Calculated properties

Si(111) with every top Si atom bearing a single H, etch step (*Si)SiHF2 + H(g) → *Si• + SiH2F2(g) (H• breaking the last Si-Si back bond), A = 1.15 nm² per surface cell by rev-vdW-DF2//r²SCAN+rVV10 (remark: not checked against measurements) → overall reaction energy, separated reactants to separated products -1.14 eV, energy of the adsorbed product state with respect to the separated reactants -1.33 eV, energy to desorb the gaseous product 0.20 eV
monoclinic HfO2 (P21/c), Zr on Hf's site next to interstitial Cu, charge 0, spin 1/2, about C1 symmetry, nucleus: Hf with 7 O at 2.04 to 2.28 Å, 3.45 Å from the atom with the most spin by HSE (remark: hardly checked against measurements for such a metal; this charge is never the stable one; the isotropic part lacks core polarization) → ¹⁷⁷Hf isotropic hyperfine parameter a_iso 38.4 MHz, axial part (A∥ − A_iso)/2 of the ¹⁷⁷Hf hyperfine tensor 1.11 MHz
ligand substitution in water ([Bi(C2O4)(H2O)6]⁺ + C2O4²⁻ ⇄ [Bi(C2O4)2(H2O)3]⁻ + 3 H2O), ligand, in any protonation state: oxalate by r²SCAN-D4/SMD//B3LYP-D4 with no outer waters (remark: the same calculation in ωB97M-V/SMD missed its lab check; the method's mean absolute error on like measurements is 10.1 log units) → log₁₀ K_bind (25 °C) 15.4
zircon (ZrSiO4), Pt-for-Zr substitution (PtZr) by r²SCAN (remark: this charge state isn't settled) → nearest-neighbour distance dNN of Pt (neighbour: O), charge +1 1.99 angstrom, off-center distance of the Pt dopant, charge state +1 0.44 angstrom, nearest-neighbour distance dNN of Pt (neighbour: O), charge 0 1.99 angstrom, off-center distance of the Pt dopant, charge state 0 0.45 angstrom, nearest-neighbour distance dNN of Pt (neighbour: O), charge -1 2.04 angstrom, off-center distance of the Pt dopant, charge state -1 0.39 angstrom